Computed values

CoAg (space group P$\bar{6}$m2) by PET-OMat-S (machine-learned potential) -> average volume per atom 14.6 Å³/atom